Zn₂Cr₃C in P4₁32 by r²SCAN → spin polarization of the current (negative for minority spin) -4 %, smallest principal value of the plasma frequency tensor 1.74 eV, plasma frequency maximized over polarization directions 1.74 eV, ρλ product 32.5 10⁻¹⁶ Ω m², resistivity–mean free path product along the most favorable axis 32.5 10⁻¹⁶ Ω m², ρλ along the worst axis 32.5 10⁻¹⁶ Ω m²
La₃H₈ in Immm by r2SCAN+rVV10 → spin polarization of the current (negative for minority spin) 0.0 %, vF (rms) 4.31 10⁵ m/s, smallest principal value of the plasma frequency tensor 1.47 eV, ρλ product 42.3 10⁻¹⁶ Ω m², resistivity–mean free path product along the most favorable axis 26.7 10⁻¹⁶ Ω m², ρλ along the worst axis 87.1 10⁻¹⁶ Ω m²
Nb5Se2S2 in C2/m by r²SCAN → spin polarization of the current (negative for minority spin) 0.0 %, smallest principal value of the plasma frequency tensor 2.72 eV, plasma frequency maximized over polarization directions 3.82 eV, ρλ product 20.6 10⁻¹⁶ Ω m², ρ₀λ in the most favourable transport direction 14.7 10⁻¹⁶ Ω m², ρλ along the worst axis 27.1 10⁻¹⁶ Ω m²
IrBa₂B in Cmce by r²SCAN → spin polarization of the current (negative for minority spin) 0.0 %, smallest principal value of the plasma frequency tensor 1.25 eV, plasma frequency maximized over polarization directions 2.32 eV, ρλ product 37.2 10⁻¹⁶ Ω m², resistivity–mean free path product along the most favorable axis 29.1 10⁻¹⁶ Ω m², ρλ along the worst axis 63.7 10⁻¹⁶ Ω m²